{"compound": "Si(OSiH₃)₂(OH)–OSiH₃ + H2O (aqueous Si–O cleavage, SiO₂ cluster model)", "system": "3 further explicit waters, in pure water, associative path", "method": "DLPNO-CCSD(T)/CBS//B3LYP-D4 plus ωB97M-V/SMD solvation", "remark": "this method missed its lab check", "Gibbs energy of the product complex relative to the separated reactants (25 °C) [kJ/mol]": 32.0}
{"compound": "amorphous InGaZnO4 (cooled at 270 K/ps)", "system": "O atom (bonded to 2 In and 1 Ga; 3.95 Å from the defect) at interstitial H (charge -1; as H on metal; nearest metals Zn at 1.7 Å, In at 1.8 Å, Zn at 2.9 Å, Ga at 3.2 Å and In at 3.4 Å)", "method": "HSE06 on r2SCAN geometries", "remark": "such values missed their lab check; a learned potential made the glass; usually not the lowest form at this charge; includes a lasting rearrangement of the glass", "quadrupole coupling C_Q of ¹⁷O [MHz]": 4.94}
{"compound": "gaseous SiHF", "system": "name: fluorosilylene", "method": "ωB97M-V without VV10//ωB97X-D3(BJ)", "dipole moment [D]": 1.05, "mean static electronic polarizability [Å³]": 4.79}
{"compound": "gas-phase BH₃⁺ production via e⁻ + BH₃(AsH₃) → BH₃⁺ + AsH₃ + 2e⁻", "method": "ωB97M-V//ωB97X-D3(BJ)", "remark": "not checked against measurements", "thermochemical threshold energy at 0 K [eV]": 12.48}
{"compound": "SiBr₂Cl₂* → SiBrCl₂* + Br* on the Si-terminated (101̄1) surface of hexagonal MoSi₂", "method": "harmonic transition-state theory on rev-vdW-DF2", "remark": "this method missed its lab check on barriers; the surface itself rearranges", "log10 of the forward rate constant in s⁻¹ (200 °C)": 6.5, "log10 of the forward rate constant in s⁻¹ (300 °C)": 7.6, "log10 of the forward rate constant in s⁻¹ (400 °C)": 8.3, "log10 of the backward rate constant in s⁻¹ (300 °C, per site at unit coverages)": -0.7, "log10 of the reaction probability per collision from the gas (300 °C)": -5.4}
{"compound": "methylated amorphous SiO2 (a model of SiOCH), with 2.8 Si-CH3 and 1.4 OH per nm², carrying the product of O-H* + Ru(EtCp)(dmpd) → O-Ru(EtCp)* + Hdmpd", "system": "reaction Ru(EtCp)* + H2 → RuH* + EtCpH, 1.45 nm² cell, gas at 10 Pa", "method": "transition-state theory on optB88-vdW//r2SCAN+rVV10", "remark": "not checked against measurements; a structure isn't fully relaxed; from a constrained structure, not a true saddle; one patch of a glass that a learned potential made; the precursor's own reaction is doubtful; the slab may have a lower form; with estimated vibrations", "log10 of the net rate per site in s⁻¹, ignoring competing reactions (150 °C)": -38.5, "log10 of the net rate per site in s⁻¹, ignoring competing reactions (250 °C)": -29.6, "log10 of the net rate per site in s⁻¹, ignoring competing reactions (350 °C)": -23.7, "log10 of the net rate per site in s⁻¹, ignoring competing reactions (450 °C)": -19.4}
{"compound": "trifluoroacetylacetone (enol) adsorbed on bare RuAl(110)", "system": "coverage 1.00 per nm², intact", "method": "rev-vdW-DF2", "shortest bond from adsorbate C to surface Ru [Å]": 2.15}
{"compound": "amorphous MgAl₂O₄ network", "system": "reaction Mg-O + H2O → Mg-OH + H-O of one molecule with one Mg-O bond, at one 2.08 Å bond picked as typical, with the attacked Mg bonded to 5 O, and the leaving O to 1 Al and 3 Mg at angles of 89°, 109° and 128° to the bond", "method": "r2SCAN on r2SCAN+rVV10 geometries", "remark": "barely checked against measurements; a learned potential made the glass; other bonds change too; probably about 0.2 eV too low, to judge by coupled cluster on molecules; the search is unsure in glasses with a metal; includes the molecule's move from another atom, where it may react more easily", "activation barrier (from the molecule's lowest state beside the bond) [eV]": 0.82}
{"compound": "MgPt₅P", "space_group": "P4/mmm", "system": "r2SCAN structure", "method": "HSE06 + Boltzmann transport with a constant mean free path", "remark": "the same calculation in r2SCAN missed its lab check", "ordinary weak-field Hall coefficient at 295 K (negative if electron-like) (field along a) [×10⁻¹⁰ m³/C]": 5.00, "ordinary weak-field Hall coefficient at 295 K (negative if electron-like) (field along c) [×10⁻¹⁰ m³/C]": 1.54, "ordinary weak-field Hall coefficient at 295 K (negative if electron-like) (averaged over directions) [×10⁻¹⁰ m³/C]": 3.85}
{"compound": "gaseous ReI6", "method": "ωB97M-V//PBE0-D3(BJ)", "remark": "spin-contaminated; a species has a lower, rearranged form", "ground-state spin multiplicity": 2}
{"compound": "an isolated pair of neutral Nb atoms", "system": "lowest electronic state found, spin-unrestricted", "method": "scalar-relativistic PBE0", "remark": "unlike r2SCAN's", "net number of unpaired spins (2 Å apart)": 2}
{"compound": "Mg in place of Li at the 180° domain wall on (11-20) in R3c LiNbO3", "system": "the Y wall, charge +1, defect at (0.25, 0.25, 0.25) of the non-polar parent's rhombohedral cell, one defect per 82 Å² of wall", "method": "HSE06 on r2SCAN+rVV10 geometries", "remark": "not checked against measurements", "barrier for the same area of wall without the defect [eV]": 0.219}
{"compound": "bare Si(100), with buckled dimers (p(2×2))", "system": "one impact of a neutral 25 eV Cl atom, incident along the normal, aimed at a point 0.1 Å from the highest Si atom, on a line that passes 0.10 Å from Si at the top and 1.82 Å from Si 1.4 Å below the top, slab at 0 K, at the moment of the greatest force on the projectile", "method": "PBEsol on r2SCAN geometries", "remark": "not checked against measurements; one trajectory, not a mean", "potential energy (relative to the slab at rest and the projectile far away) [eV]": 9.13}
{"compound": "one Li atom on free-standing nanoporous graphene with a pore made by removing one carbon hexagon, its 6 rim atoms replaced by N", "method": "rev-vdW-DF2 on r2SCAN+rVV10 geometries", "remark": "the same calculation in r2SCAN+rVV10 missed its lab check", "binding energy (at its deepest site, against the free atom, positive if bound) [eV]": 4.63, "energy relative to an adatom on the pristine sheet (at its deepest site) [eV]": -3.32}
{"compound": "amorphous In-Zn-O with In:Zn = 2:1", "system": "O vacancy (charge +1; the missing O was bonded to 4 In; nearest metals In at 1.7 Å, In at 2.4 Å, In at 2.5 Å, In at 2.8 Å and Zn at 3.6 Å)", "method": "HSE06 on r2SCAN geometries", "remark": "not checked against measurements; a learned potential made the glass; it may ionize in a larger cell; this form is never the stable one in HSE06", "standard deviation of the whole ESR pattern from In, Ga and H hyperfine splittings [mT]": 402.1, "standard deviation of the whole ESR pattern from In, Ga and H hyperfine splittings (without the nucleus that adds most) [mT]": 19.7, "participation ratio of the spin (as a share of a cell of about 170 atoms)": 0.036}
{"compound": "Be-doped wurtzite Al₀.₆₇Sc₀.₃₃N with 12.5% cation substitution and compensating N vacancies on 4.17% of N sites", "system": "stress-free, one quasi-random Al26Sc16Be6N46 cell", "method": "HSE06", "static permittivity perpendicular to c (at fixed strain)": 9.54, "static permittivity along c (at fixed strain)": 15.06}